Computed values

When a (10-10)-oriented Sc2TiB6 surface (space group P6/mmm, #191) (18.5 Å film) is calculated with BLYP (remark: doubtful: it includes the strain energy of another functional's geometry), the surface energy is 2.33 J m⁻².

When a (010)-oriented InAuAs2 surface (space group C2/m, #12) (3.7 Å film) is calculated with GGA-PBEsol, the surface energy is 0.53 J m⁻².

When the (101) surface of Zr2BiO2 (space group I4/mmm) (7.1 Å film) is calculated with r²SCAN, the surface energy is 1.13 J m⁻².

We ran GGA-PBEsol on a (11-20)-oriented Pb4SnSe4Te surface (space group R-3m, #166) (4.3 Å film) and found that its surface energy is 0.26 J m⁻².